Simulation summary

| formula | case | theory | remark | result |
|---|---|---|---|---|
| Si(001)-2×1 surface without adsorbates | band of the wag of SiH2 bonded to C and Ge (mixed with the rock of CH3 bonded to Si; one mode per cell) at the reacting site after the step SiH3CH3(g) → SiH2CH3* + H* (at neighbouring atoms of two dimers in one row (bare Ge and bare Ge)), computational cell 2.4 nm² in area | DFT-PBEsol | not checked against measurements; the product may have lower forms; rough, from few k-points | infrared intensity (per cell, summed over both in-plane directions) 12 km/mol |
| α-cristobalite SiO2(101) with 4.9 single silanols per nm² | band of the bend of OH bonded to Si (mixed with the Si-O stretch of OH bonded to Si; the lower in wavenumber of 2 such; 2 modes per cell) at the reacting site before the step O-H* + MoOCl4 → O-MoOCl3* + HCl, 1.6 nm² cell | r2SCAN+rVV10 | not checked against measurements | infrared intensity (per cell, field normal to the surface) 1.5 km/mol |
| β-Si3N4(0001) with 6.0 NH2 and 6.0 NH per nm² | band of the twist of NH2 bonded to Hf and Si (mixed with the rock of NH2 bonded to Hf and Si; 2 modes per cell) at the reacting site after the step N-H* + Hf(OMe)4 → N-Hf(OMe)3* + MeOH, 1.5 nm² cell | DFT-PBEsol | not checked against measurements; the product may have lower forms | infrared intensity (per cell, field normal to the surface) 23 km/mol |